formula & symmetry & system & method & E_surf [J/m²] \\
\hline
PdNiSi2 & P21 & (001) surface, 9.3 Å film & MACE-MPA-0 (machine-learned potential) & 0.92 \\